Relaxed structures from a DFT study of the reaction SbH3(g) → SbH2* + H* (dissociative adsorption; SbH2 goes to the Ge atom and H to the Sn atom) at the two atoms of one dimer (bare Ge and bare Sn) on clean Ge(001)-2×1

They can include metastable forms and reference structures, such as a clean host or a free molecule. Learned potentials proposed many of the starting structures, and made any amorphous part.

A slab (Ge111H35SbSn), relaxed in r2SCAN+rVV10 with the first 64 atoms held:
148
Lattice="16.001 0 0 0 16.001 0 0 0 25" pbc="T T F"
H 2 0.829 6
H 6 0.829 6
H 10.001 0.829 6
H 14.001 0.829 6
H 2 3.171 6
H 6 3.171 6
H 10.001 3.171 6
H 14.001 3.171 6
H 2 4.829 6
H 6 4.829 6
H 10.001 4.829 6
H 14.001 4.829 6
H 2 7.171 6
H 6 7.171 6
H 10.001 7.171 6
H 14.001 7.171 6
H 2 8.83 6
H 6 8.83 6
H 10.001 8.83 6
H 14.001 8.83 6
H 2 11.172 6
H 6 11.172 6
H 10.001 11.172 6
H 14.001 11.172 6
H 2 12.83 6
H 6 12.83 6
H 10.001 12.83 6
H 14.001 12.83 6
H 2 15.172 6
H 6 15.172 6
H 10.001 15.172 6
H 14.001 15.172 6
Ge 2 2 7
Ge 6 2 7
Ge 10.001 2 7
Ge 14.001 2 7
Ge 2 6 7
Ge 6 6 7
Ge 10.001 6 7
Ge 14.001 6 7
Ge 2 10.001 7
Ge 6 10.001 7
Ge 10.001 10.001 7
Ge 14.001 10.001 7
Ge 2 14.001 7
Ge 6 14.001 7
Ge 10.001 14.001 7
Ge 14.001 14.001 7
Ge 0 2 8.414
Ge 4 2 8.414
Ge 8.001 2 8.414
Ge 12.001 2 8.414
Ge 0 6 8.414
Ge 4 6 8.414
Ge 8.001 6 8.414
Ge 12.001 6 8.414
Ge 0 10.001 8.414
Ge 4 10.001 8.414
Ge 8.001 10.001 8.414
Ge 12.001 10.001 8.414
Ge 0 14.001 8.414
Ge 4 14.001 8.414
Ge 8.001 14.001 8.414
Ge 12.001 14.001 8.414
Ge 4.065 0 9.824
Ge 7.99 0 9.826
Ge 12.064 0 9.824
Ge 15.988 0 9.824
Ge 4.014 3.998 9.823
Ge 7.948 4.001 9.828
Ge 12.015 3.997 9.822
Ge 15.94 3.998 9.822
Ge 4.06 8.001 9.822
Ge 7.987 8.001 9.822
Ge 12.058 8.001 9.823
Ge 15.98 8.001 9.827
Ge 4.013 12.002 9.823
Ge 7.948 12 9.829
Ge 12.013 12.003 9.824
Ge 15.938 12.003 9.822
Ge 2.033 0 11.144
Ge 1.969 3.997 11.144
Ge 2.028 8.001 11.141
Ge 10.027 8.001 11.145
Ge 1.968 12.002 11.143
Ge 10.034 -0.001 11.151
Ge 9.982 4.006 11.156
Ge 9.979 11.987 11.16
Ge 6.033 0.001 11.33
Ge 14.032 0 11.329
Ge 5.971 3.997 11.322
Ge 13.972 3.997 11.322
Ge 6.027 8.001 11.323
Ge 14.022 8.002 11.333
Ge 5.971 12.006 11.323
Ge 13.971 12.006 11.323
Ge 1.998 1.999 12.536
Ge 10 2 12.544
Ge 1.996 6 12.53
Ge 9.999 6.009 12.531
Ge 1.993 10 12.532
Ge 9.991 9.988 12.544
Ge 1.998 14.001 12.533
Ge 10 13.998 12.54
Ge 6 2.001 12.79
Ge 13.996 2 12.789
Ge 5.997 5.996 12.777
Ge 13.987 5.991 12.783
Ge 5.995 10.007 12.777
Ge 13.984 10.011 12.783
Ge 5.999 14.002 12.791
Ge 13.996 14.004 12.791
Ge 3.914 1.872 14.129
Ge 11.916 1.851 14.143
Ge 0.082 2.128 14.128
Ge 8.081 2.129 14.138
Ge 0.078 5.867 14.118
Ge 8.1 5.871 14.07
Ge 3.913 6.126 14.118
Ge 11.907 6.093 14.128
Ge 3.912 9.88 14.118
Ge 11.906 9.912 14.134
Ge 0.074 10.138 14.121
Ge 8.089 10.132 14.087
Ge 0.085 13.874 14.127
Ge 8.084 13.876 14.134
Ge 3.912 14.133 14.128
Ge 11.915 14.155 14.141
Ge 0.984 0.001 14.917
Ge 8.987 0.002 14.93
Ge 3.014 4 14.913
Ge 10.999 3.971 14.883
Ge 0.963 8.002 14.905
Ge 3.011 12.005 14.913
Ge 10.999 12.036 14.886
Ge 8.77 7.999 15.131
Ge 3.376 0.002 15.741
Ge 0.623 4.003 15.736
Ge 8.618 4.025 15.712
Ge 3.357 8.003 15.716
Ge 0.621 12.002 15.737
Ge 8.616 11.986 15.718
Ge 11.379 0.002 15.758
Sn 11.412 8 16.017
Sb 7.249 7.887 17.37
H 6.122 6.631 17.479
H 6.233 9.186 17.751
H 7.985 7.696 18.887

A slab (Ge111H35SbSn), relaxed in r2SCAN+rVV10 with the first 64 atoms held:
148
Lattice="16.001 0 0 0 16.001 0 0 0 25" pbc="T T F"
H 2 0.829 6
H 6 0.829 6
H 10.001 0.829 6
H 14.001 0.829 6
H 2 3.171 6
H 6 3.171 6
H 10.001 3.171 6
H 14.001 3.171 6
H 2 4.829 6
H 6 4.829 6
H 10.001 4.829 6
H 14.001 4.829 6
H 2 7.171 6
H 6 7.171 6
H 10.001 7.171 6
H 14.001 7.171 6
H 2 8.83 6
H 6 8.83 6
H 10.001 8.83 6
H 14.001 8.83 6
H 2 11.172 6
H 6 11.172 6
H 10.001 11.172 6
H 14.001 11.172 6
H 2 12.83 6
H 6 12.83 6
H 10.001 12.83 6
H 14.001 12.83 6
H 2 15.172 6
H 6 15.172 6
H 10.001 15.172 6
H 14.001 15.172 6
Ge 2 2 7
Ge 6 2 7
Ge 10.001 2 7
Ge 14.001 2 7
Ge 2 6 7
Ge 6 6 7
Ge 10.001 6 7
Ge 14.001 6 7
Ge 2 10.001 7
Ge 6 10.001 7
Ge 10.001 10.001 7
Ge 14.001 10.001 7
Ge 2 14.001 7
Ge 6 14.001 7
Ge 10.001 14.001 7
Ge 14.001 14.001 7
Ge 0 2 8.414
Ge 4 2 8.414
Ge 8.001 2 8.414
Ge 12.001 2 8.414
Ge 0 6 8.414
Ge 4 6 8.414
Ge 8.001 6 8.414
Ge 12.001 6 8.414
Ge 0 10.001 8.414
Ge 4 10.001 8.414
Ge 8.001 10.001 8.414
Ge 12.001 10.001 8.414
Ge 0 14.001 8.414
Ge 4 14.001 8.414
Ge 8.001 14.001 8.414
Ge 12.001 14.001 8.414
Ge 4.065 0 9.824
Ge 7.989 0 9.824
Ge 12.066 0 9.823
Ge 15.989 0 9.824
Ge 4.014 3.999 9.823
Ge 7.946 4.002 9.829
Ge 12.012 3.998 9.825
Ge 15.939 3.999 9.822
Ge 4.061 8 9.822
Ge 7.987 8.001 9.823
Ge 12.06 8 9.824
Ge 15.981 8.001 9.827
Ge 4.012 12.002 9.822
Ge 7.946 12 9.829
Ge 12.011 12.001 9.825
Ge 15.938 12.003 9.821
Ge 2.034 0.001 11.144
Ge 1.969 4 11.144
Ge 2.029 8.001 11.141
Ge 10.029 7.996 11.144
Ge 1.967 12.002 11.143
Ge 10.035 15.998 11.143
Ge 9.977 4.007 11.161
Ge 9.975 11.985 11.163
Ge 6.032 0.001 11.329
Ge 14.033 0 11.329
Ge 5.971 3.999 11.325
Ge 13.972 3.996 11.322
Ge 6.027 8 11.325
Ge 14.023 8.001 11.334
Ge 5.969 12.007 11.322
Ge 13.972 12.007 11.322
Ge 1.999 2.001 12.535
Ge 10.003 1.994 12.54
Ge 1.998 6.001 12.531
Ge 9.996 6.011 12.545
Ge 1.995 10.001 12.531
Ge 9.999 9.978 12.549
Ge 1.999 14.001 12.533
Ge 10.001 13.999 12.537
Ge 6.001 2.002 12.789
Ge 13.998 1.999 12.789
Ge 5.998 5.998 12.783
Ge 13.99 5.989 12.784
Ge 5.993 10.007 12.775
Ge 13.989 10.013 12.782
Ge 6 14.003 12.79
Ge 13.997 14.004 12.791
Ge 3.915 1.875 14.128
Ge 11.917 1.85 14.138
Ge 0.084 2.128 14.128
Ge 8.084 2.129 14.132
Ge 0.079 5.865 14.119
Ge 8.09 5.882 14.099
Ge 3.913 6.13 14.123
Ge 11.915 6.094 14.134
Ge 3.912 9.884 14.119
Ge 11.918 9.912 14.139
Ge 0.076 10.139 14.119
Ge 8.081 10.13 14.093
Ge 0.085 13.873 14.127
Ge 8.086 13.88 14.13
Ge 3.913 14.136 14.127
Ge 11.915 14.155 14.138
Ge 0.986 0 14.916
Ge 8.986 0.005 14.928
Ge 3.014 4.003 14.915
Ge 11.002 3.972 14.882
Ge 0.96 8.003 14.902
Ge 3.011 12.009 14.915
Ge 11 12.034 14.883
Ge 8.81 8.008 15.086
Ge 3.377 0.005 15.74
Ge 0.623 4.002 15.737
Ge 8.622 4.017 15.718
Ge 3.351 8.008 15.714
Ge 0.621 12.002 15.738
Ge 8.618 11.989 15.712
Ge 11.379 0.003 15.758
Sn 11.425 8.001 16.023
H 7.871 8.22 16.685
H 6.261 6.334 16.862
Sb 6.647 7.665 17.864
H 7.858 6.733 18.648

A slab (Ge111H35SbSn), relaxed in r2SCAN+rVV10 with the first 64 atoms held:
148
Lattice="16.001 0 0 0 16.001 0 0 0 25" pbc="T T F"
H 2 0.829 6
H 6 0.829 6
H 10.001 0.829 6
H 14.001 0.829 6
H 2 3.171 6
H 6 3.171 6
H 10.001 3.171 6
H 14.001 3.171 6
H 2 4.829 6
H 6 4.829 6
H 10.001 4.829 6
H 14.001 4.829 6
H 2 7.171 6
H 6 7.171 6
H 10.001 7.171 6
H 14.001 7.171 6
H 2 8.83 6
H 6 8.83 6
H 10.001 8.83 6
H 14.001 8.83 6
H 2 11.172 6
H 6 11.172 6
H 10.001 11.172 6
H 14.001 11.172 6
H 2 12.83 6
H 6 12.83 6
H 10.001 12.83 6
H 14.001 12.83 6
H 2 15.172 6
H 6 15.172 6
H 10.001 15.172 6
H 14.001 15.172 6
Ge 2 2 7
Ge 6 2 7
Ge 10.001 2 7
Ge 14.001 2 7
Ge 2 6 7
Ge 6 6 7
Ge 10.001 6 7
Ge 14.001 6 7
Ge 2 10.001 7
Ge 6 10.001 7
Ge 10.001 10.001 7
Ge 14.001 10.001 7
Ge 2 14.001 7
Ge 6 14.001 7
Ge 10.001 14.001 7
Ge 14.001 14.001 7
Ge 0 2 8.414
Ge 4 2 8.414
Ge 8.001 2 8.414
Ge 12.001 2 8.414
Ge 0 6 8.414
Ge 4 6 8.414
Ge 8.001 6 8.414
Ge 12.001 6 8.414
Ge 0 10.001 8.414
Ge 4 10.001 8.414
Ge 8.001 10.001 8.414
Ge 12.001 10.001 8.414
Ge 0 14.001 8.414
Ge 4 14.001 8.414
Ge 8.001 14.001 8.414
Ge 12.001 14.001 8.414
Ge 4.071 0 9.825
Ge 7.994 0 9.82
Ge 12.062 0 9.82
Ge 15.986 0 9.83
Ge 4.025 4.002 9.827
Ge 7.959 3.999 9.824
Ge 12 3.998 9.823
Ge 15.929 3.999 9.822
Ge 4.074 8 9.821
Ge 8.001 8.001 9.825
Ge 12.047 8 9.825
Ge 15.964 8.001 9.825
Ge 4.025 11.999 9.827
Ge 7.959 12.002 9.825
Ge 11.999 12.003 9.823
Ge 15.928 12.003 9.821
Ge 2.039 0.001 11.145
Ge 10.034 0 11.142
Ge 1.964 3.992 11.134
Ge 2.025 8.002 11.114
Ge 1.963 12.012 11.132
Ge 9.977 4.023 11.175
Ge 10.031 8.001 11.167
Ge 9.976 11.976 11.176
Ge 6.038 0 11.327
Ge 14.026 0 11.33
Ge 5.99 3.997 11.321
Ge 13.96 3.993 11.318
Ge 6.039 8.001 11.326
Ge 14.009 8 11.335
Ge 5.989 12.004 11.321
Ge 13.958 12.008 11.317
Ge 1.996 2.004 12.542
Ge 10.004 1.996 12.533
Ge 1.996 6.011 12.507
Ge 1.994 9.994 12.504
Ge 1.995 13.998 12.54
Ge 10.003 14.004 12.53
Ge 9.974 6.016 12.567
Ge 9.972 9.984 12.571
Ge 6.025 2.001 12.786
Ge 13.973 1.999 12.788
Ge 6.088 5.992 12.778
Ge 13.944 5.984 12.781
Ge 6.085 10.009 12.778
Ge 13.942 10.017 12.779
Ge 6.024 14.001 12.787
Ge 13.971 14.002 12.789
Ge 3.96 6.007 14.035
Ge 3.956 9.999 14.032
Ge 3.934 1.858 14.12
Ge 11.9 1.852 14.147
Ge 0.066 2.115 14.118
Ge 8.099 2.132 14.138
Ge 0.053 5.83 14.082
Ge 0.052 10.164 14.079
Ge 0.065 13.88 14.118
Ge 8.1 13.867 14.137
Ge 3.933 14.148 14.12
Ge 11.898 14.148 14.145
Ge 8.133 5.951 14.166
Ge 11.889 6.11 14.156
Ge 11.889 9.89 14.159
Ge 8.128 10.047 14.17
Ge 8.988 -0.001 14.926
Ge 2.993 3.951 14.93
Ge 10.984 3.979 14.882
Ge 0.789 7.997 14.897
Ge 10.983 12.022 14.883
Ge 2.991 12.054 14.929
Ge 0.979 15.998 14.915
Ge 3.263 8.003 15.289
Ge 8.659 7.998 15.413
Ge 3.374 0.002 15.736
Ge 0.595 3.992 15.731
Ge 8.614 4.019 15.721
Ge 0.593 12.002 15.729
Ge 8.612 11.981 15.722
Ge 11.379 -0.001 15.764
Sn 11.354 7.998 16.051
H 7.821 7.995 16.712
H 5.21 9.174 17.485
H 5.064 6.747 17.578
Sb 3.979 8.043 17.845
